{"formula": "monoclinic ordered MoSSe0.5Te0.5", "sg": "Pm", "case": "freestanding sheet, 1 layer", "xc": "HSE06@PBE", "remark": "doubtful", "ionization energy [eV]": 5.02}